Yb2Ba3O5Te [P4/mmm] was studied in r2SCAN meta-GGA, where its avg. Bader vol. (Ba) equals 25.1 Å³, its avg. Bader vol. (Yb) equals 13.0 Å³, its avg. Bader vol. (O) equals 15.5 Å³ and its avg. Bader vol. (Te) equals 46.9 Å³.
rock-salt LuS [Fm-3m] was studied in r2SCAN meta-GGA, where its single-crystal elastic constant C11 equals 275 GPa, its single-crystal elastic constant C12 equals 29.5 GPa and its single-crystal elastic constant C44 equals 24.9 GPa.
Within r2SCAN meta-GGA, GaAgCa [P-6m2] is found to have a mean atoms-in-molecules (AIM) charge on Ca of 1.39 e, a mean atoms-in-molecules (AIM) charge on Ag of -0.84 e and a mean atoms-in-molecules (AIM) charge on Ga of -0.55 e.
Within r2SCAN meta-GGA, Ga3PtBa3 [C2/m] is found to have an occupation n_5p per Ba atom of 5.9, a centroid of the occupied Ba 5p PDOS (E_F = 0) of -14.02 eV, an occupation n_5d per Pt atom of 9.1, a centroid of the occupied Pt 5d PDOS (E_F = 0) of -3.24 eV, an occupation n_4s per Ga atom of 1.5 and a centroid of the occupied Ga 4s PDOS (E_F = 0) of -5.83 eV.
Fe2AgBa3O9 [P-3m1] was studied in r2SCAN+U, where its occupation n_4d per Ag atom equals 9.0, its centroid of the occupied Ag 4d PDOS (E_F = 0) equals -4.47 eV, its occupation n_5p per Ba atom equals 5.9, its centroid of the occupied Ba 5p PDOS (E_F = 0) equals -10.00 eV, its occupation n_3d per Fe atom equals 5.7 and its centroid of the occupied Fe 3d PDOS (E_F = 0) equals -5.58 eV.
AlCdAgF6 [P-31c] was studied in r2SCAN meta-GGA, where its electron band mass equals 0.54 mₑ.
Fe2V13 [P-1] was studied in r2SCAN meta-GGA, where its plasma frequency equals 4.27 eV, its √⟨v_F²⟩ equals 3.05 ×10⁵ m/s, its resistivity–mean free path product (ρλ) equals 9.56 ×10⁻¹⁶ Ω m², its lowest Drude plasma frequency equals 3.98 eV, its maximum plasma frequency equals 4.62 eV and its figure of merit ρλ along the optimal transport axis equals 8.43 ×10⁻¹⁶ Ω m².
Within r2SCAN+rVV10, Eu(NO3)(OH)2 [P21] is found to have an occupation n_1s per H atom of 0.3, a H 1s-band center vs. VBM (occupied states) of -5.21 eV, an occupation n_2p per O atom of 4.6 and an O 2p-band center vs. VBM (occupied states) of -2.82 eV.
Within r2SCAN meta-GGA, UNa4S5 [I4/m] is found to have a hole effective mass in the ab plane of 5.9 mₑ and a hole effective mass along [001] of 5.5 mₑ.
Within r2SCAN+rVV10, ordered Rb0.5K1.5InBr3 [C2/m] is found to have an electric field gradient (EFG) V_zz at rubidium nuclei of -0.66 ×10²¹ V/m², a (V_xx − V_yy)/V_zz at the Rb site of 0.72, an absolute value of the nuclear quadrupole coupling constant of rubidium of 2.12 MHz, a highest NQR transition frequency for Rb of 1.15 MHz, an electric field gradient (EFG) V_zz at indium nuclei of -0.43 ×10²¹ V/m² and a (V_xx − V_yy)/V_zz at the In site of 0.06.
AcMg3P3 [R-3] was studied in r2SCAN+rVV10, where its electric field gradient (EFG) V_zz at phosphorus nuclei equals 1.48 ×10²¹ V/m² and its (V_xx − V_yy)/V_zz at the P site equals 1.
Within r2SCAN+rVV10, CsRbPo4 [P4/mmm] is found to have a CIE 1976 lightness of 87, a CIELAB a* of 0.00, a color parameter b* of 1 and a CIELAB chroma C* of 1.
RuRb2CsCl6 [R-3m] was studied in r2SCAN+rVV10, where its electric field gradient (EFG) V_zz at cesium nuclei equals -12.2 ×10²¹ V/m², its (V_xx − V_yy)/V_zz at the Cs site equals 0.04, its absolute value of the nuclear quadrupole coupling constant of cesium equals 1.01 MHz and its highest NQR transition frequency for Cs equals 0.217 MHz.
Within r2SCAN meta-GGA, Ni2ZrCa [P4/mmm] is found to have an avg. Bader vol. (Ca) of 14.5 Å³, an avg. Bader vol. (Zr) of 14.3 Å³ and an avg. Bader vol. (Ni) of 22.2 Å³.
Within r2SCAN meta-GGA, Ni4U3P4 [Immm] is found to have a N(E_F) with SOC of 0.96 per eV per atom.
CsGdCdS3 [Cmcm] was studied in HSE06 hybrid DFT, where its theoretical smallest direct band-gap energy E_g,dir equals 3.78 eV.